Computed values

According to RPBE, Al-site P at the [1-10] symmetric tilt Σ3 (112) grain boundary in CsCl-type RhAl (Γ = 1/0.87 atoms/nm²) (remark: not checked against measurements) has a segregation energy from a substitutional site in bulk RhAl (negative if bound) (most stable site) of -0.86 eV.